Computed values

cubic In4Mo3Pd25 (Fm-3m) was studied in r2SCAN (remark: the magnetic order is undecided), where its net moment equals 0.09 μB/atom.
Within r2SCAN, tetragonal Mg14O15Zn (I4/m) is found to have a net moment of 0.00 μB/atom.
Within r2SCAN+rVV10, rhombohedral Cd2Sc3Te8Y (R-3m) is found to have a net moment of 0.00 μB/atom.
Within r2SCAN+rVV10, trigonal InNa2Pt2 (P-3m1) is found to have a net moment of 0.00 μB/atom.